DFT results

With LAK, we obtain for LaYAl4 (I-4m2) an average DOS within approximately ±0.4 eV of the Fermi level of 0.481 states/eV per atom.
With DFT (PBE), we obtain for cubic mercury tantalum oxide (HgTaO3) (Pm-3m) an a-axis length of 4.041 Å.